Simulation summary

Q: What does r2SCAN+rVV10 give for a Ca3SnTe4(100) slab (#221)?
A: The surface energy is 0.43 J/m².

Q: What does r²SCAN give for a praseodymium orthogallate(012) slab (#62)?
A: The surface energy is 1.42 J/m².

Q: What does r²SCAN give for a Hf3PbB4(0001) slab (#187)?
A: The surface energy is 1.44 J/m².

Q: What does r²SCAN give for a W10Ge10Si9(001) slab (#139)?
A: The surface energy is 1.12 J/m².

Q: What does r2SCAN+rVV10 give for the (11-23) surface of EuHg7Zn8Se8S8 (R3m)?
A: The surface energy is 0.56 J/m².

Task: estimate the RPBE result for a Pt3B(0001) slab (#182).
Answer: surface energy 1.14 J/m²

Task: estimate the r2SCAN+rVV10 result for an ordered Rb0.5K0.5LaS2(010) slab (#62) (remark: may be polar).
Answer: surface energy 1.24 J/m²

Task: estimate the r²SCAN result for the (211) surface of ScZr3O (Pm-3m).
Answer: surface energy 1.72 J/m²

Q: What does r²SCAN give for an In4GeS3(105) slab (#139)?
A: The surface energy is 0.41 J/m².

Q: What does r²SCAN give for a RuGaAl(105) slab (#107)?
A: The surface energy is 1.83 J/m².

Task: estimate the r²SCAN result for a WNiBe(001) slab (#74) (nonmagnetic calculation).
Answer: surface energy 3.18 J/m²

Q: What does r²SCAN give for a Sc2Ga4O9(100) slab (#12) (alternative termination)?
A: The surface energy is 0.70 J/m².

Task: estimate the r²SCAN result for the (012) surface of SmScO3 (Pnma).
Answer: surface energy 1.64 J/m²

Task: estimate the r²SCAN result for the (001) surface of Cr2Ti2N5 (C2/m) (remark: may be polar).
Answer: surface energy 1.43 J/m²

Task: estimate the r²SCAN result for a Zr3Au2C2(0001) slab (#166).
Answer: surface energy 0.86 J/m²

Q: What does r²SCAN give for a hexagonal Mn3Sn(11-20) slab (#194)?
A: The surface energy is 1.23 J/m².